compound & symmetry & system & method & remark & result \\
\hline
Zr₂PdAl₃ & R3̄m & niobium at the zirconium position, on 1 of 8 sublattice sites & r2SCAN meta-GGA & - & ΔE_sub 0.50 eV \\
NpFe4Al8 & I4/mmm & - & DFT (PBEsol) & - & maximum spin magnetic moment on a single atom 3.140 Bohr magnetons \\
SrNiCuSi & P6̄m2 & silver at the copper position, on 1 of 8 sublattice sites & SG4 & doubtful: it includes the strain energy of another functional's geometry & ΔE_sub 0.52 eV \\
Ti₃Pt₃GeSi₂ & Imm2 & neutral titanium vacancy (site 1 of 2), supercell of 36 atoms & DFT (PBEsol) & - & theoretical widest DOS gap near the Fermi level EF 0.339 eV; theoretical energy gap between occupied and unoccupied states 0.000 eV \\
YInI6 & - & neutral Y vacancy in a sheet, 32-atom cell, from the pure elements & HSE06 hybrid DFT & - & defect formation energy 8.89 eV \\
Ti₄Nb₃Pd & Pmmm & neutral antisite palladium on the niobium sublattice (site 1 of 2), supercell of 32 atoms & DFT (PBEsol) & - & N(E) within ~0.4 eV of EF 1.331 states/eV per atom \\
ScVF₆ & Fm3̄m & neutral fluorine vacancy, supercell of 32 atoms & DFT (PBEsol) & - & N(E) within ~0.4 eV of EF 0.454 states/eV per atom; near-EF spin polarization 100 %; total spin magnetic moment of the cell 9 Bohr magnetons; maximum spin magnetic moment on a single atom 1.867 Bohr magnetons \\
MgRuAs (101̄0) surface & P6̄2m & 17.3 Å thick & rMS-RPBEl & - & N(E) within ~0.2 eV of EF 0.524 states/eV per atom \\
CaNbB₄ (112̄0) surface & P6/mmm & 9.3 Å thick & DFT (PBEsol) & - & N(E) within ~0.2 eV of EF 0.378 states/eV per atom \\
CdMn2Br6 & - & neutral Cd vacancy in a sheet, 36-atom cell & HSE06 hybrid DFT & - & E_vac − E_CBM 6.86 eV \\
W₂SnS₄Se₂ & - & 2D sheet & r2SCAN+rVV10 & doubtful & E_vac − E_CBM 5.24 eV \\
BaMg₃Ga₂ & C2/m & - & DFT (PBEsol) & - & ΘD (elastic) 275.9 K \\
Ca3IrSn3 & P-1 & neutral N interstitial, 28-atom cell & r2SCAN meta-GGA & - & N(E) within ~0.4 eV of EF 0.413 states/eV per atom \\
In₃PAs₂ & P3̄m1 & - & MACE-MPA-0 (machine-learned potential) & - & formation energy -0.03 eV/atom \\
Cu₂TeBr₆ & R3̄ & neutral bromine vacancy, supercell of 36 atoms & r2SCAN+D4 & - & total spin magnetic moment of the cell 1 Bohr magnetons; maximum spin magnetic moment on a single atom 0.339 Bohr magnetons \\
ZrNbSe₄ & P2/m & 2D sheet, 2 ML & PBEsol+DMFT & - & largest long-lived d-shell local moment in the paramagnetic state 0.221 Bohr magnetons; max. instantaneous d moment 1.704 Bohr magnetons; m*/m_band 1.115 \\
CsF2 & I4/mmm & (001) surface, 10.7 Å film & DFT (PBEsol) & - & N(E) within ~0.2 eV of EF 0.958 states/eV per atom \\
Nb₂CoAl₃ (101̄0) surface & P6₃/mmc & 4.4 Å thick & PBEsol+SOC & - & theoretical E_gap 0.00 eV \\
Nb₄ZnC₂P & P6̄m2 & - & r2SCAN meta-GGA & - & N(E) within ~0.4 eV of EF 0.316 states/eV per atom \\
SrMg₄Ge₃ & P4/mmm & neutral germanium vacancy (5-fold site), supercell of 32 atoms & vdW-DF-cx & doubtful: the average over energy may be far from the value at the Fermi level itself, and can even change the other way & N(E) within ~0.4 eV of EF 0.198 states/eV per atom \\
V₄Rh (010) surface & C2/m & 8.3 Å thick & r2SCAN-L & - & E_vac − EF 4.48 eV \\
TiMo₅PtAl & Pmm2 & neutral antisite aluminum on the titanium sublattice, supercell of 32 atoms & r2SCAN meta-GGA & - & N(E) within ~0.4 eV of EF 0.834 states/eV per atom \\
Cs₂SeF₄Cl₂ & I4/m & sulfur at the chlorine position, on 1 of 8 sublattice sites & DFT (PBEsol) & - & a-axis lattice constant 7.226 Å; cell length c 9.802 Å; d_avg (doped site to nearest atom) 2.138 Å; atomic volume change ΔΩ/Ω0 0.030 % \\
rock-salt ZrC & Fm3̄m & calcium at the zirconium position, on 1 of 16 sublattice sites & SevenNet-l3i5 (machine-learned potential) & - & ΔE_sub 3.72 eV \\